DFT results

crystal & symmetry & functional & direction-averaged hole mass m_h (harmonic mean) [m_0] \\
\hline
YAlN2 & #156 & rSCAN & 1.958 \\
InGaAl2N4 & #111 & rSCAN & 0.528 \\